At the HSE06 level, Rb2PbO3 (rubidium lead oxide) [Cmc21] shows a magnetization M of 0.0 μB/atom.
At the r2SCAN+D4, for the best-conducting or the mean polarisation level, Hg2ZrCl5 (mercury zirconium chloride) [I4/m] shows a photon energy at which the interband ε_2 reaches 1 for the best-conducting or the mean polarization of 1.55 eV and a lowest plasmon energy ħω_p (highest-conductivity or averaged polarization) of 1.78 eV.
At the HSE06 level, NaZnAs [Pca21] shows a computed E_gap of 1.3 eV.
According to PBEsol, SrPdP [P-6m2] has a min. plasma freq. over all directions of 0.66 eV, a maximum plasma frequency over all directions of 5.89 eV, an rms group velocity of electrons at the Fermi energy of 6.33 10⁵ m/s, a ρ_0λ of 15.9 10⁻¹⁶ Ω m², a ρλ along the best axis of 10.7 10⁻¹⁶ Ω m² and a resistivity scaling figure of merit ρ_0 × λ (worst axis) of 639.2 10⁻¹⁶ Ω m².
At the r2SCAN level, CaGeS2 [P21/m] shows a smallest principal effective mass of holes of 0.14 m0, a largest principal effective mass of holes of 2.29 m0, a hole density-of-states effective mass of 0.60 m0, a splitting between the top two valence bands at the VBM of 1.51 eV, a minimum VB1–VB2 splitting over states near the VBM of 1.34 eV and an absolute VBM offset between spin channels of 0.00 eV.
At the r2SCAN+rVV10 level, PbIn2Se4 (lead indium selenide) [R-3m] shows a magnetization M of 0.0 μB/atom.
According to r2SCAN, MoZn9 [R-3m] has a magnetization M of 0.0 μB/atom.
At the r2SCAN+rVV10 level, RbCaBr3 (rubidium calcium bromide) [Pnma] shows a lowest optical phonon frequency of 32 cm^-1, a highest zone-centre phonon wavenumber with the longitudinal-optical (LO) correction of 249 cm^-1, a total bandwidth of hyperbolic dispersion of 54 cm^-1 and an ω_min of the polar optical modes of 44 cm^-1.
According to G0W0 from r2SCAN, Li24(PO3)(PO4)7 [Cm] (gap: G0W0) (remark: may be a smaller cell's indirect gap) has a computed E_g^dir (G0W0, no excitonic effects) of 8.11 eV.
At the r2SCAN level, LaCu2Si2 (lanthanum copper silicide) [I4/mmm] shows a phonon contribution to the resistivity at T = 300 K along the best-conducting axis of 12.30 μΩ cm, an electrical resistivity anisotropy ratio (max/min) of 1.08, a phonon-limited resistivity at 77 K from the Ziman formula (r2SCAN) of 1.84 μΩ cm, a temperature coefficient of the phonon-limited resistivity at 300 K in r2SCAN of 0.38 % per K, a r2SCAN Drude scattering time τ at 300 K of 15.0 fs and an unscreened plasma frequency ω_p from the r²SCAN functional of 5.03 eV.
According to r2SCAN, of the electrons alone, at long wavelengths, NaLi3SiO4 [I4/m] has a refraction index of 1.583 and a linear birefringence of 0.010.
According to PBEsol, MgTiRhIr [F-43m] has a magnetization M of 0.0 μB/atom.
According to r2SCAN, HfBr3 (hafnium bromide) [P63/mcm] has a minimum plasma energy over polarizations of 0.51 eV, a total solar absorptance of a smooth, flat surface of 71 %, a quasi-static Q_LSPR (−ε_1/ε_2) at 633 nm of 0.00, an optical reflectivity at a wavelength of 633 nm of 33 % and a reflectance contrast between polarisations at 633 nm of 62 points.
According to r2SCAN+U, Li2NiF4 (lithium nickel fluoride) [Pbam] has a ΔE_f of -2.8 eV/atom.
According to HSE06, Li2Dy3O(BO3)3 [P1] (remark: 4f levels left out) has a computed direct gap E_g^dir of 5.72 eV.
At the HSE06 level, CuTlSi2As4 [I-4] shows a computed E_gap of 0.8 eV.